We ran DFT-r2SCAN on the (101) surface plane of V<sub>4</sub>Mo<sub>3</sub>Tc in #47 and found that its surface energy is 2.92 J/m².
We ran r2SCAN+rVV10 on the (01-11) surface of BiPt2P7F24 in R3m and found that its surface energy is 0.13 J/m².
When the (101) surface plane of K<sub>2</sub>PbSnBr<sub>2</sub>Cl<sub>4</sub> in #14 is calculated with r2SCAN+rVV10, the surface energy is 0.26 J/m².
When the (10-10) surface plane of BaAg<sub>2</sub>Al<sub>3</sub> in #191 is calculated with DFT-r2SCAN, the surface energy is 0.75 J/m².
When the (001) surface of Ga6Te5Se in Cmc21 is calculated with r2SCAN+rVV10, the surface energy is 0.12 J/m².
We ran DFT-r2SCAN on the (010) surface of Mg4MnTaN6 in Cm and found that its surface energy is 1.33 J/m².
We ran r2SCAN+D4 on the (0001) surface plane of Sb<sub>9</sub>Te<sub>4</sub> in #166 and found that its surface energy is 0.21 J/m².
We ran DFT-r2SCAN on the (21-30) surface plane of Al<sub>2</sub>O<sub>3</sub> in #194 and found that its surface energy is 1.79 J/m². Measurements on Al2O3 (phase not stated) find a mean surface energy of 0.905 J/m² (face).